Simulation summary

r²SCAN+rVV10 run on Cs2Mg25H52 (C2/m) finished: weighted surface energy γ̄ (Wulff shape) = 0.29 J/m², area fraction of the dominant facet family in the Wulff shape = 66 %, Wulff shape flatness = 3.53, elongation ratio of the Wulff shape = 1.01, sphericity (Wulff construction) = 0.68, formation energy of a 5 nm nanoparticle = -0.236 eV/atom
r2SCAN meta-GGA run on Zr3ScN4 (No. 221) finished: weighted surface energy γ̄ (Wulff shape) = 1.54 J/m², area fraction of the dominant facet family in the Wulff shape = 100 %, Wulff shape flatness = 1, elongation ratio of the Wulff shape = 1, sphericity (Wulff construction) = 0.81, formation energy of a 5 nm nanoparticle = -1.854 eV/atom
DFT (PBEsol) run on La2Zr4Ti2N9 (C2/m) finished: weighted surface energy γ̄ (Wulff shape) = 1.10 J/m², area fraction of the dominant facet family in the Wulff shape = 53 %, Wulff shape flatness = 1.18, elongation ratio of the Wulff shape = 1.08, sphericity (Wulff construction) = 0.86, formation energy of a 5 nm nanoparticle = -1.536 eV/atom
DFT (PBEsol) run on LaCu3O4 (Pm-3n) finished: weighted surface energy γ̄ (Wulff shape) = 0.79 J/m², area fraction of the dominant facet family in the Wulff shape = 100 %, Wulff shape flatness = 1, elongation ratio of the Wulff shape = 1, sphericity (Wulff construction) = 0.95, formation energy of a 5 nm nanoparticle = -1.374 eV/atom
r2SCAN meta-GGA run on BaO (No. 194) finished: weighted surface energy γ̄ (Wulff shape) = 0.63 J/m², area fraction of the dominant facet family in the Wulff shape = 36 %, Wulff shape flatness = 1, elongation ratio of the Wulff shape = 1.22, sphericity (Wulff construction) = 0.95, formation energy of a 5 nm nanoparticle = -2.644 eV/atom
r²SCAN+rVV10 run on SbB3O6 (No. 19) finished: weighted surface energy γ̄ (Wulff shape) = 0.40 J/m², area fraction of the dominant facet family in the Wulff shape = 62 %, Wulff shape flatness = 1.02, elongation ratio of the Wulff shape = 2.09, sphericity (Wulff construction) = 0.82, formation energy of a 5 nm nanoparticle = -2.207 eV/atom
r2SCAN meta-GGA run on TlB4O6 (R-3) finished: weighted surface energy γ̄ (Wulff shape) = 0.17 J/m², area fraction of the dominant facet family in the Wulff shape = 66 %, Wulff shape flatness = 3.38, elongation ratio of the Wulff shape = 1, sphericity (Wulff construction) = 0.64, formation energy of a 5 nm nanoparticle = -2.216 eV/atom
r²SCAN+rVV10 run on Ba16CsO16 (No. 65) finished: weighted surface energy γ̄ (Wulff shape) = 0.18 J/m², area fraction of the dominant facet family in the Wulff shape = 71 %, Wulff shape flatness = 5.01, elongation ratio of the Wulff shape = 1.05, sphericity (Wulff construction) = 0.59, formation energy of a 5 nm nanoparticle = -2.590 eV/atom
r2SCAN meta-GGA run on Pb2Sr6O (No. 225) (remark: with most of the surface rearranged) finished: weighted surface energy γ̄ (Wulff shape) = 0.52 J/m², area fraction of the dominant facet family in the Wulff shape = 92 %, Wulff shape flatness = 1, elongation ratio of the Wulff shape = 1, sphericity (Wulff construction) = 0.94, formation energy of a 5 nm nanoparticle = -0.959 eV/atom
r2SCAN meta-GGA run on Zn7Cu3Ni12RbTe2 (No. 123) finished: weighted surface energy γ̄ (Wulff shape) = 0.65 J/m², area fraction of the dominant facet family in the Wulff shape = 69 %, Wulff shape flatness = 4.18, elongation ratio of the Wulff shape = 1, formation energy of a 5 nm nanoparticle = -0.119 eV/atom
r²SCAN+rVV10 run on Sn3Te4 (No. 166) finished: weighted surface energy γ̄ (Wulff shape) = 0.29 J/m², area fraction of the dominant facet family in the Wulff shape = 39 %, Wulff shape flatness = 2.18, elongation ratio of the Wulff shape = 1, sphericity (Wulff construction) = 0.83, formation energy of a 5 nm nanoparticle = -0.170 eV/atom
r2SCAN meta-GGA run on Hg4Sc11B20 (No. 187) finished: weighted surface energy γ̄ (Wulff shape) = 0.80 J/m², area fraction of the dominant facet family in the Wulff shape = 75 %, Wulff shape flatness = 6.16, elongation ratio of the Wulff shape = 1, sphericity (Wulff construction) = 0.57, formation energy of a 5 nm nanoparticle = -0.663 eV/atom
r2SCAN meta-GGA run on Nb6Ni16Ge3As4 (R-3m) (remark: with most of the surface rearranged) finished: weighted surface energy γ̄ (Wulff shape) = 1.84 J/m², area fraction of the dominant facet family in the Wulff shape = 38 %, Wulff shape flatness = 1.01, elongation ratio of the Wulff shape = 1, sphericity (Wulff construction) = 0.96, formation energy of a 5 nm nanoparticle = -0.187 eV/atom
r²SCAN+rVV10 run on NaTa6Nb2Ge8Sb8 (P4/nmm) finished: weighted surface energy γ̄ (Wulff shape) = 0.56 J/m², area fraction of the dominant facet family in the Wulff shape = 76 %, Wulff shape flatness = 6.19, elongation ratio of the Wulff shape = 1, sphericity (Wulff construction) = 0.56, formation energy of a 5 nm nanoparticle = -0.127 eV/atom
r²SCAN+rVV10 run on Ca5Te3 (No. 129) finished: weighted surface energy γ̄ (Wulff shape) = 0.43 J/m², area fraction of the dominant facet family in the Wulff shape = 48 %, Wulff shape flatness = 1.27, elongation ratio of the Wulff shape = 1, sphericity (Wulff construction) = 0.83, formation energy of a 5 nm nanoparticle = -1.261 eV/atom
r²SCAN+rVV10 run on LaBi5Sb2S12 (P21/m) (remark: with most of the surface rearranged) finished: weighted surface energy γ̄ (Wulff shape) = 0.40 J/m², area fraction of the dominant facet family in the Wulff shape = 36 %, Wulff shape flatness = 1.29, elongation ratio of the Wulff shape = 1.43, sphericity (Wulff construction) = 0.87, formation energy of a 5 nm nanoparticle = -0.579 eV/atom
r²SCAN+rVV10 run on K2H2C(OH)2 (P-1) (remark: with most of the surface rearranged) finished: weighted surface energy γ̄ (Wulff shape) = 0.23 J/m², area fraction of the dominant facet family in the Wulff shape = 18 %, Wulff shape flatness = 1.01, formation energy of a 5 nm nanoparticle = -0.960 eV/atom
r2SCAN meta-GGA run on Pd2Fe (No. 139) finished: weighted surface energy γ̄ (Wulff shape) = 1.66 J/m², Wulff shape flatness = 1.2, elongation ratio of the Wulff shape = 1, sphericity (Wulff construction) = 0.94, formation energy of a 5 nm nanoparticle = 0.025 eV/atom
r²SCAN+rVV10 run on Ag (No. 164) finished: weighted surface energy γ̄ (Wulff shape) = 0.92 J/m², area fraction of the dominant facet family in the Wulff shape = 38 %, Wulff shape flatness = 1.66, elongation ratio of the Wulff shape = 1, sphericity (Wulff construction) = 0.87, formation energy of a 5 nm nanoparticle = 0.239 eV/atom; vs expt.: Ag (Fm-3m): mean surface energy = 1.14 J/m² (crystal-vapour)
r²SCAN+rVV10 run on CsW3Te3 (P63/m) finished: weighted surface energy γ̄ (Wulff shape) = 0.37 J/m², Wulff shape flatness = 1, elongation ratio of the Wulff shape = 3.59, sphericity (Wulff construction) = 0.77, formation energy of a 5 nm nanoparticle = -0.307 eV/atom
r2SCAN meta-GGA run on Ir20Y23 (No. 164) finished: weighted surface energy γ̄ (Wulff shape) = 1.12 J/m², area fraction of the dominant facet family in the Wulff shape = 50 %, Wulff shape flatness = 1.84, sphericity (Wulff construction) = 0.83, formation energy of a 5 nm nanoparticle = -0.630 eV/atom
r2SCAN meta-GGA run on W2VAlO10 (No. 81) finished: weighted surface energy γ̄ (Wulff shape) = 0.48 J/m², area fraction of the dominant facet family in the Wulff shape = 51 %, Wulff shape flatness = 3.3, elongation ratio of the Wulff shape = 1, sphericity (Wulff construction) = 0.75, formation energy of a 5 nm nanoparticle = -2.444 eV/atom
r2SCAN meta-GGA run on V6LiO7 (No. 148) finished: weighted surface energy γ̄ (Wulff shape) = 1.33 J/m², area fraction of the dominant facet family in the Wulff shape = 96 %, Wulff shape flatness = 1, elongation ratio of the Wulff shape = 1.03, sphericity (Wulff construction) = 0.82, formation energy of a 5 nm nanoparticle = -2.221 eV/atom
r²SCAN+rVV10 run on Li4RuH6 (P4/mnc), face: (0 0 1) finished: weighted surface energy γ̄ (Wulff shape) = 0.71 J/m², area fraction of the dominant facet family in the Wulff shape = 68 %, Wulff shape flatness = 1, elongation ratio of the Wulff shape = 1, sphericity (Wulff construction) = 0.91, formation energy of a 5 nm nanoparticle = -0.423 eV/atom
r2SCAN meta-GGA run on zircon-type VYO4 finished: weighted surface energy γ̄ (Wulff shape) = 0.79 J/m², area fraction of the dominant facet family in the Wulff shape = 65 %, Wulff shape flatness = 1, elongation ratio of the Wulff shape = 1.72, sphericity (Wulff construction) = 0.84, formation energy of a 5 nm nanoparticle = -3.201 eV/atom
r2SCAN meta-GGA run on SrCu2Si2 (I4/mmm) finished: weighted surface energy γ̄ (Wulff shape) = 1.04 J/m², area fraction of the dominant facet family in the Wulff shape = 40 %, Wulff shape flatness = 1.13, elongation ratio of the Wulff shape = 1, sphericity (Wulff construction) = 0.94, formation energy of a 5 nm nanoparticle = -0.233 eV/atom
r2SCAN meta-GGA run on ZrCdO3 (No. 148) finished: weighted surface energy γ̄ (Wulff shape) = 1.03 J/m², area fraction of the dominant facet family in the Wulff shape = 33 %, Wulff shape flatness = 1.72, elongation ratio of the Wulff shape = 1, sphericity (Wulff construction) = 0.90, formation energy of a 5 nm nanoparticle = -2.599 eV/atom
r²SCAN+rVV10 run on RuRb2Br6 (No. 225) finished: weighted surface energy γ̄ (Wulff shape) = 0.17 J/m², Wulff shape flatness = 1, elongation ratio of the Wulff shape = 1, formation energy of a 5 nm nanoparticle = -1.121 eV/atom
r²SCAN+rVV10 run on BeSrSi2S6 (No. 140) finished: weighted surface energy γ̄ (Wulff shape) = 0.42 J/m², area fraction of the dominant facet family in the Wulff shape = 66 %, Wulff shape flatness = 1, elongation ratio of the Wulff shape = 2.54, sphericity (Wulff construction) = 0.80, formation energy of a 5 nm nanoparticle = -1.140 eV/atom
r2SCAN meta-GGA run on Zr2KS3 (No. 164) finished: weighted surface energy γ̄ (Wulff shape) = 0.46 J/m², Wulff shape flatness = 1.02, elongation ratio of the Wulff shape = 1, sphericity (Wulff construction) = 0.83, formation energy of a 5 nm nanoparticle = -1.670 eV/atom
r2SCAN meta-GGA run on TlV3O8 (Cmcm) finished: weighted surface energy γ̄ (Wulff shape) = 0.33 J/m², area fraction of the dominant facet family in the Wulff shape = 36 %, Wulff shape flatness = 1.23, elongation ratio of the Wulff shape = 1.4, sphericity (Wulff construction) = 0.90, formation energy of a 5 nm nanoparticle = -2.286 eV/atom
r2SCAN meta-GGA run on ordered Ta0.5Nb0.5 (No. 65) finished: weighted surface energy γ̄ (Wulff shape) = 2.60 J/m², area fraction of the dominant facet family in the Wulff shape = 23 %, Wulff shape flatness = 1.01, elongation ratio of the Wulff shape = 1.03, sphericity (Wulff construction) = 0.97, formation energy of a 5 nm nanoparticle = 0.395 eV/atom